First-principles data

bare θ-TaN(0001), ending in Ta, surface Ta atom (bonded to 3 N, and to Cl of the adsorbate; level with the adsorbate-free surface's top heavy atom; one of 6 alike) beside reacted MoCl5 (split into Cl2Mo (on Ta) and 3 × Cl (on Ta)), coverage = 1.12/nm2
functional: r²SCAN+rVV10
remark: the surface is metastable, as it has a lower form; other products may be lower
shortest bond length Ta-N: 2.21 Å
longest bond length Ta-N: 2.24 Å
bond length Ta-Cl (to the adsorbate): 2.46 Å